Calculated properties

G0W0@ωB97X-D3(BJ)//ωB97X-D3(BJ) run on gaseous Ir(O)H2, name: dihydridooxoiridium (remark: not checked against measurements) finished: EB of occupied level 1 (numbered from the HOMO, degenerate levels grouped) = 9.4 eV, EB of occupied level 2 (numbered from the HOMO, degenerate levels grouped) = 9.7 eV, EB of occupied level 3 (numbered from the HOMO, degenerate levels grouped) = 9.9 eV, EB of occupied level 4 (numbered from the HOMO, degenerate levels grouped) = 10.1 eV, EB of occupied level 5 (numbered from the HOMO, degenerate levels grouped) = 10.6 eV, EB of occupied level 6 (numbered from the HOMO, degenerate levels grouped) = 12.7 eV
G0W0@ωB97X-D3(BJ)//ωB97X-D3(BJ) run on gaseous MnI(CO)2, name: dicarbonyliodomanganese (remark: not checked against measurements) finished: EB of occupied level 1 (numbered from the HOMO, degenerate levels grouped) = 7.1 eV, EB of occupied level 2 (numbered from the HOMO, degenerate levels grouped) = 8.4 eV, EB of occupied level 3 (numbered from the HOMO, degenerate levels grouped) = 9.0 eV, EB of occupied level 4 (numbered from the HOMO, degenerate levels grouped) = 9.1 eV, EB of occupied level 5 (numbered from the HOMO, degenerate levels grouped) = 9.4 eV, EB of occupied level 6 (numbered from the HOMO, degenerate levels grouped) = 10.1 eV
G0W0@ωB97X-D3(BJ)//ωB97X-D3(BJ) run on gaseous AlH(NMe3), name: hydrido(trimethylamine)aluminium finished: EB of occupied level 1 (numbered from the HOMO, degenerate levels grouped) = 6.6 eV
G0W0@ωB97X-D3(BJ)//ωB97X-D3(BJ) run on gaseous SnMe4, name: tetramethyltin finished: EB of occupied level 1 (numbered from the HOMO, degenerate levels grouped) = 10.1 eV